First-principles data

Within CHGNet 0.3.0 (machine-learned potential), KNbO3 (space group Pm-3m) (-1% biaxial strain in the (001) plane) is found to have a strain energy per atom of 3.357 meV per atom and a mean in-plane stress σ_∥ (positive = tensile) of -4.105 GPa.
GeSi2 (space group Cm) (+1.6% uniaxial strain along [010], other dimensions held) was studied in Tersoff (force field), where its strain energy per atom equals 2.500 meV per atom and its stress along the uniaxial loading direction (positive for tension) equals 2.178 GPa.
double perovskite BiCs2I6Na (+1.5% biaxial strain in the (111) plane) was studied in DFT-PBE, where its strain energy per atom equals 0.976 meV per atom and its mean in-plane stress σ_∥ (positive = tensile) equals 0.224 GPa.
AsIn8P7 (space group No. 8) (-3% biaxial strain in the (010) plane) was studied in GFN1-xTB (tight binding), where its strain energy per atom equals 15.97 meV per atom and its mean in-plane stress σ_∥ (positive = tensile) equals -3.164 GPa.
AuCu6InS4 (space group No. 148) (-1.5% biaxial strain in the (10-10) plane, other dimensions held) was studied in PET-OMAD-S (machine-learned potential), where its strain energy per atom equals 2.946 meV per atom and its mean in-plane stress σ_∥ (positive = tensile) equals -2.108 GPa.
CoFe3NiPt (space group No. 99) (+0.5% biaxial strain in the (001) plane) was studied in SevenNet-l3i5 (machine-learned potential), where its strain energy per atom equals 0.244 meV per atom and its mean in-plane stress σ_∥ (positive = tensile) equals 0.693 GPa.
GeBi2Te4 (space group R-3m) (-3% biaxial strain in the (0001) plane, other dimensions held) was studied in DFT (LDA), where its strain energy per atom equals 20.43 meV per atom and its mean in-plane stress σ_∥ (positive = tensile) equals -3.675 GPa.
Within EDIP (force field), 2H-silicon carbide (-0.75% biaxial strain in the (0001) plane) is found to have a strain energy per atom of 1.889 meV per atom and a mean in-plane stress σ_∥ (positive = tensile) of -3.915 GPa.
Within MEAM (force field), Fe2MnNi3 (space group No. 12) (-1% biaxial strain in the (100) plane) is found to have a strain energy per atom of 1.813 meV per atom and a mean in-plane stress σ_∥ (positive = tensile) of -2.525 GPa.
An atomically thin sheet of stannous oxide (-1% biaxial strain in its plane) was studied in PET-OMAD-S (machine-learned potential) (remark: doubtful: it relaxed to a cell whose proportions differ from the given one's by over 8%), where its strain energy per atom equals 0.866 meV per atom and its mean in-plane stress (σ_xx + σ_yy)/2 (negative in compression) equals -0.437 N/m.
Within RPBE, an atomically thin sheet of molybdenum dioxide (+2% biaxial strain in its plane) is found to have a strain energy per atom of 16.41 meV per atom and a mean in-plane stress (σ_xx + σ_yy)/2 (negative in compression) of 5.574 N/m.
CsNiCl3 (space group P63/mmc) (-1.2% uniaxial strain along [0001]) was studied in MACE-MPA-0+D3(BJ) (machine-learned potential), where its strain energy per atom equals 0.605 meV per atom and its stress along the uniaxial loading direction (positive for tension) equals -0.611 GPa.
Within DFT-PBEsol, AsGa2P (space group No. 156) (+4.5% biaxial strain in the (0001) plane) is found to have a strain energy per atom of 42.30 meV per atom and a mean in-plane stress σ_∥ (positive = tensile) of 6.612 GPa.
Within SevenNet-0 (machine-learned potential), Mo2NbTi (space group No. 44) (-2.25% biaxial strain in the (001) plane) is found to have a strain energy per atom of 9.786 meV per atom and a mean in-plane stress σ_∥ (positive = tensile) of -4.295 GPa.
Fe2Pt3Pd3 (space group P4mm) (-2.25% biaxial strain in the (001) plane) was studied in EAM (force field), where its strain energy per atom equals 10.33 meV per atom and its mean in-plane stress σ_∥ (positive = tensile) equals -5.420 GPa.
GeO6Ti2 (space group No. 21) (-1.2% uniaxial strain along [100]) was studied in rigid-ion Morse (force field), where its strain energy per atom equals 0.555 meV per atom and its stress along the uniaxial loading direction (positive for tension) equals -0.797 GPa.